DFT results

r2SCAN meta-GGA run on PtPdTe3Se (P3m1) finished: c33 = 40.49 GPa, c44 = 17.08 GPa, ν_H = 0.280, longitudinal sound speed in the polycrystalline material = 3.063 km s⁻¹, shear sound speed (polycrystalline) = 1.693 km s⁻¹, Debye temperature (elastic) = 194.3 K
r2SCAN meta-GGA run on Cd3Zn2Se3Te2 (Cm), under uniaxial strain of -0.75% in the [100] direction finished: theoretical bandgap energy = 0.91 eV
HSE06 hybrid DFT run on GaAl4N2P3 (R3m), +1.6% biaxial strain parallel to (10-10), zero out-of-plane strain finished: theoretical E_g^dir = 0.185 eV
DFT-LDA run on α-As, under uniaxial strain of -1% in the [1-100] direction (remark: without LO-TO splitting) finished: top zone-centre optical mode = 238 cm⁻¹ [experiment: unstrained As (A7, R-3m): highest zone-centre phonon = 257 cm⁻¹ (A1g mode, approximate, Raman spectroscopy)]
SG4 run on ScInS2 (P-3m1) finished: ΔE_f = -1.24 eV/atom
SevenNet-l3i5 (machine-learned potential) run on NiTiO3 (R32), -3% biaxial strain in the (0001) plane (remark: not the ground state) finished: strain energy per atom = 17.38 meV/atom, average in-plane stress (σ_xx + σ_yy)/2 (tensile > 0) = -9.176 GPa
HSE06 hybrid DFT run on Cr2Pd2AgAu3 (Fmmm) finished: K_0 = 127 GPa
HSE06 hybrid DFT run on NaTiSe4 (P21/c) finished: minimum first-shell coordination distance d_min of Na = 2.979 Å, largest Na–ligand distance in the first coordination shell = 3.677 Å
PET-MAD-S 1.6 (machine-learned potential) run on In3Ga3P2As4 (P3m1) finished: c44 = 28.18 GPa, ν_H = 0.268, empirically predicted hardness H_V = 5.113 GPa, longitudinal sound speed in the polycrystalline material = 4.571 km s⁻¹, shear sound speed (polycrystalline) = 2.572 km s⁻¹, Debye temperature (elastic) = 292.4 K
r2SCAN meta-GGA run on Ag9Al5Ga (R3) finished: average volume per atom = 18.0 A^3/atom
PET-OMat-S (machine-learned potential) run on TiMo4Co (C2/m) finished: VRH shear modulus G = 64.88 GPa, VRH Young's modulus = 175.8 GPa, ν_H = 0.355, longitudinal sound speed in the polycrystalline material = 5.653 km s⁻¹, shear sound speed (polycrystalline) = 2.681 km s⁻¹, Debye temperature (elastic) = 363.8 K
vdW-DF-cx run on La5Ag4Cd (P4/mmm), (001)-plane biaxial strain: -1% finished: theoretical bandgap energy = 0.00 eV